Calculated properties

| compound | theory | remark | log10 of the forward rate constant in s⁻¹ (200 °C) | log10 of the forward rate constant in s⁻¹ (300 °C) | log10 of the forward rate constant in s⁻¹ (400 °C) | log10 of the backward rate constant in s⁻¹ (300 °C, per site at unit coverages) |
|---|---|---|---|---|---|---|
| dissociation of adsorbed Ru(cyclo[C(CHCH3)CHCHCHCH]) into Ru* and cyclo[C(CHCH3)CHCHCHCH]* on Ru(0001) | harmonic transition-state theory on r²SCAN+rVV10//rev-vdW-DF2 | the same calculation in rev-vdW-DF2 missed its lab check on barriers; the barrier may be too low, as DFT didn't follow the whole path | 8.0 | 8.9 | 9.5 | 4.6 |
| ligand loss from Mo((CH3)3CN)(N(CH3)2)* to give Mo(N(CH3)2)* and (CH3)3CN* on Mo(110) | harmonic transition-state theory on optB88-vdW//rev-vdW-DF2 | the same calculation in rev-vdW-DF2 missed its lab check on barriers; no saddle was found on the path | 12.1 | 12.4 | 12.7 | 10.9 |